Task: estimate the r2SCAN result for Ag4Mg7La3 (C2/m).
Answer: distance between the nearest magnesium and silver atoms 2.73 angstrom and distance between the nearest lanthanum and silver atoms 3.22 angstrom

Q: What does r2SCAN give for Al3NiSc2 (P6_3/mmc)?
A: The distance between the nearest nickel and aluminum atoms is 2.56 angstrom and the distance between the nearest scandium and aluminum atoms is 2.99 angstrom.

Task: estimate the r2SCAN result for Li8RhO6 (R-3).
Answer: distance between the nearest lithium and oxygen atoms 1.87 angstrom and distance between the nearest rhodium and oxygen atoms 2.04 angstrom

Q: What does r2SCAN+rVV10 give for LaSrCsBr6 (P-31c)?
A: The distance between the nearest lanthanum and bromine atoms is 2.95 angstrom, the distance between the nearest strontium and bromine atoms is 3.04 angstrom and the distance between the nearest cesium and bromine atoms is 3.57 angstrom.

Task: estimate the r2SCAN+U+rVV10 result for PuCo2CsBr8 (R-3).
Answer: distance between the nearest cobalt and bromine atoms 2.34 angstrom, distance between the nearest plutonium and bromine atoms 2.88 angstrom and distance between the nearest cesium and bromine atoms 3.87 angstrom

Task: estimate the r2SCAN result for TaLi2N2F (Pmmn).
Answer: distance between the nearest tantalum and nitrogen atoms 1.98 angstrom and distance between the nearest lithium and fluorine atoms 2.03 angstrom

Q: What does r2SCAN give for gamma-AlCe3?
A: The nearest-neighbour spacing d(Ce–Ce) is 2.77 angstrom and the distance between the nearest cerium and aluminum atoms is 3.11 angstrom.

Q: What does r2SCAN give for La5IrSi2 (Pnma)?
A: The distance between the nearest lanthanum and iridium atoms is 2.77 angstrom and the distance between the nearest lanthanum and silicon atoms is 3.16 angstrom.

Q: What does r2SCAN give for YZnGa (P63/mmc)?
A: The distance between the nearest zinc and gallium atoms is 2.51 angstrom and the distance between the nearest yttrium and gallium atoms is 3.11 angstrom.

Q: What does r2SCAN give for GaZn3Ca4 (R-3m)?
A: The distance between the nearest calcium and zinc atoms is 3.15 angstrom and the distance between the nearest calcium and gallium atoms is 3.16 angstrom.

Q: What does r2SCAN+rVV10 give for La6PS5 (C2/m)?
A: The distance between the nearest lanthanum and phosphorus atoms is 2.92 angstrom and the distance between the nearest lanthanum and sulfur atoms is 2.95 angstrom.

Q: What does r2SCAN give for Ti3V3N (Fd-3m)?
A: The distance between the nearest titanium and nitrogen atoms is 2.13 angstrom and the nearest-neighbour spacing d(V–V) is 2.47 angstrom.

Q: What does r2SCAN give for Al4Y5Ca (P4/mmm)?
A: The distance between the nearest yttrium and aluminum atoms is 3.11 angstrom and the nearest-neighbour spacing d(Ca–Ca) is 3.60 angstrom.

Task: estimate the r2SCAN+rVV10 result for Cu2EuKTe4 (P4mm).
Answer: distance between the nearest copper and tellurium atoms 2.62 angstrom, nearest-neighbour spacing d(Te–Te) 3.11 angstrom, distance between the nearest europium and tellurium atoms 3.28 angstrom and distance between the nearest potassium and tellurium atoms 3.48 angstrom

Task: estimate the r2SCAN result for SnTi4C2Te (P-6m2).
Answer: distance between the nearest titanium and carbon atoms 2.16 angstrom, distance between the nearest titanium and tellurium atoms 2.81 angstrom and distance between the nearest titanium and tin atoms 2.98 angstrom

Q: What does r2SCAN+U give for Ti2Eu3O5 (Immm)?
A: The distance between the nearest titanium and oxygen atoms is 1.97 angstrom and the distance between the nearest europium and oxygen atoms is 2.45 angstrom.

Task: estimate the r2SCAN result for MgZr2 (R-3m).
Answer: nearest-neighbour spacing d(Zr–Zr) 3.08 angstrom and nearest-neighbour spacing d(Mg–Mg) 3.24 angstrom

Task: estimate the r2SCAN+rVV10 result for double perovskite ScNaCs2Br6.
Answer: distance between the nearest scandium and bromine atoms 2.64 angstrom, distance between the nearest sodium and bromine atoms 2.85 angstrom and distance between the nearest cesium and bromine atoms 3.88 angstrom

Task: estimate the r2SCAN result for Rb2CuCl4·2H2O (P42/mnm).
Answer: distance between the nearest oxygen and hydrogen atoms 0.98 angstrom, distance between the nearest copper and oxygen atoms 1.96 angstrom, distance between the nearest hydrogen and chlorine atoms 2.13 angstrom, distance between the nearest copper and chlorine atoms 2.26 angstrom and distance between the nearest rubidium and chlorine atoms 3.38 angstrom

Task: estimate the r2SCAN result for Fe7Nb2Ta4 (R-3m).
Answer: nearest-neighbour spacing d(Fe–Fe) 2.44 angstrom, nearest-neighbour spacing d(Ta–Ta) 2.59 angstrom, distance between the nearest tantalum and iron atoms 2.71 angstrom and distance between the nearest tantalum and niobium atoms 2.79 angstrom

Task: estimate the r2SCAN result for Fe8Co2Ge (C2/m).
Answer: distance between the nearest iron and cobalt atoms 2.43 angstrom, nearest-neighbour spacing d(Fe–Fe) 2.47 angstrom and distance between the nearest iron and germanium atoms 2.52 angstrom

Task: estimate the r2SCAN result for InSrIO6 (P-31c).
Answer: distance between the nearest iodine and oxygen atoms 1.89 angstrom, distance between the nearest indium and oxygen atoms 2.17 angstrom and distance between the nearest strontium and oxygen atoms 2.54 angstrom

Task: estimate the r2SCAN+rVV10 result for BiGa (Fmmm).
Answer: nearest-neighbour spacing d(Ga–Ga) 2.79 angstrom and nearest-neighbour spacing d(Bi–Bi) 3.23 angstrom

Q: What does r2SCAN give for In3Hg4Li4 (P2/m)?
A: The distance between the nearest lithium and mercury atoms is 2.79 angstrom and the distance between the nearest mercury and indium atoms is 2.95 angstrom.